The (101) face of Co1 Ni1 Si4 in P4/mmm (9.2 Å slab) was studied in LDA, where its surface formation energy equals 1.62 J m-2.
The (100) face of aluminum antimonide (AlSb) in Cmcm (5.5 Å slab) was studied in PET-OMat-S (machine-learned potential), where its surface formation energy equals 0.23 J m-2.
Within PBEsol, the (100) face of Nb1 P2 Ta1 in Imm2 (10.0 Å slab) (remark: doubtful: it includes the strain energy of another functional's geometry) is found to have a surface formation energy of 2.71 J m-2.
The (001) face of Fe2 Mn1 in I4/mmm (21.1 Å slab) was studied in MACE-MPA-0 (machine-learned potential), where its surface formation energy equals 2.75 J m-2.
Within SevenNet-l3i5 (machine-learned potential), the (110) face of Ge1 O4 Si1 in C222$_{1}$ (5.0 Å slab) is found to have a surface formation energy of 0.54 J m-2.
The (010) face of Mo1 W1 in Cmmm (13.5 Å slab) was studied in MACE-MPA-0 (machine-learned potential), where its surface formation energy equals 3.03 J m-2.
The (010) face of Cu1 Hf2 Ni1 in Amm2 (8.1 Å slab) was studied in PBEsol, where its surface formation energy equals 2.07 J m-2.
Within PW91, the (001) surface of orthorhombic PtSi in Pnma (6.0 Å film) is found to have a surface formation energy of 1.51 J m-2.
The (100) face of Al2 As1 In1 P2 in Imm2 (8.0 Å slab) was studied in PET-OMat-S (machine-learned potential), where its surface formation energy equals 0.68 J m-2.
Within PBEsol, the (100) face of Ge1 Ir1 Pd1 in P4/nmm (5.8 Å slab) (remark: doubtful: it includes the strain energy of another functional's geometry) is found to have a surface formation energy of 1.67 J m-2.
Experimentally, Ti (P63/mmc) has a mean surface energy of 1.7 J/m². Within PBE, the (11$\bar{2}$0) face of hcp titanium (4.3 Å slab) (remark: doubtful: it includes the strain energy of another functional's geometry) is found to have a surface formation energy of 1.84 J m-2.
Within r2SCAN+rVV10, the (110) face of C1 Hf3 N3 Ti1 in P4mm (4.5 Å slab) (remark: doubtful: it includes the strain energy of another functional's geometry) is found to have a surface formation energy of 2.01 J m-2.
The (001) face of ε-iron monosilicide (8.8 Å slab) was studied in LAK (remark: doubtful: it includes the strain energy of another functional's geometry), where its surface formation energy equals 2.64 J m-2.
The (11$\bar{2}$0) face of Ga1 In1 N2 in P3m1 (10.1 Å slab) was studied in vdW-DF2 (remark: doubtful: it includes the strain energy of another functional's geometry), where its surface formation energy equals 1.18 J m-2.
Within PBE, the (001) face of zirconium diarsenide (ZrAs$_{2}$) in Pnma (13.7 Å slab) is found to have a surface formation energy of 1.20 J m-2.
The (110) surface of Cs2Au2Br3Cl3 in Fmm2 (12.0 Å film) was studied in vdW-DF2 (remark: doubtful: it includes the strain energy of another functional's geometry), where its surface formation energy equals 0.21 J m-2.
Within SevenNet-0 (machine-learned potential), the (110) face of α-tungsten monoboride in I4$_{1}$/amd (5.5 Å slab) is found to have a surface formation energy of 2.35 J m-2.
Within LDA, the (110) face of fluorite-type cobalt disilicide (7.5 Å slab) (remark: doubtful: it includes the strain energy of another functional's geometry) is found to have a surface formation energy of 2.08 J m-2.
The (010) surface of wolframite-type ScTaO4 in P2/c (11.3 Å film) was studied in r2SCAN, where its surface formation energy equals 1.04 J m-2.
Within PET-OMat-S (machine-learned potential), the (100) face of Pt1 Si2 Ti1 in Pmn2$_{1}$ (8.1 Å slab) is found to have a surface formation energy of 1.13 J m-2.
Within LDA, the (10$\bar{1}$0) face of Cr1 Ge1 Te2 in P$\bar{3}$m1 (3.6 Å slab) (remark: doubtful: it includes the strain energy of another functional's geometry) is found to have a surface formation energy of 0.61 J m-2.
Within WC, the (0001) face of Ti1 W4 in R$\bar{3}$m (13.8 Å slab) (remark: doubtful: it includes the strain energy of another functional's geometry) is found to have a surface formation energy of 3.48 J m-2.
Within PET-OMat-S (machine-learned potential), the (110) face of zinc-blende iron mononitride in F$\bar{4}$3m (6.0 Å slab) is found to have a surface formation energy of 1.38 J m-2.
The (100) face of B11 ZrAg in P4/nmm (5.2 Å slab) was studied in PBEsol, where its surface formation energy equals 1.82 J m-2.
Within PET-OMat-S (machine-learned potential), the (11$\bar{2}$0) face of Al1 As3 Ga2 in P3m1 (4.1 Å slab) is found to have a surface formation energy of 0.49 J m-2.
The (001) face of pyrite-type palladium diselenide (9.4 Å slab) was studied in MACE-MPA-0 (machine-learned potential), where its surface formation energy equals 0.19 J m-2.
Within PET-OMat-S (machine-learned potential), the (110) surface of RuZnB4 in Pmm2 (7.3 Å film) is found to have a surface formation energy of 0.62 J m-2.
Within PBE, the (001) face of tetragonal zinc diphosphide (9.2 Å slab) (remark: doubtful: it includes the strain energy of another functional's geometry) is found to have a surface formation energy of 0.50 J m-2.
Within PBE, the (10$\bar{1}$0) face of aluminum nitride (AlN) (13.5 Å slab) (remark: doubtful: it includes the strain energy of another functional's geometry) is found to have a surface formation energy of 2.20 J m-2.
The (010) face of Nb1 O8 Ta1 V1 W1 in Imm2 (10.2 Å slab) was studied in r2SCAN (remark: doubtful: the cell isn't fully relaxed), where its surface formation energy equals 1.17 J m-2.
Within PBEsol, the (11$\bar{2}$0) face of Li2 Nb1 O6 Ta1 in R$\bar{3}$ (5.2 Å slab) is found to have a surface formation energy of 0.94 J m-2.
Within PBE+D3(BJ), the (10$\bar{1}$0) face of Al2 In1 N3 in P$\bar{3}$m1 (5.2 Å slab) (remark: doubtful: it includes the strain energy of another functional's geometry) is found to have a surface formation energy of 3.17 J m-2.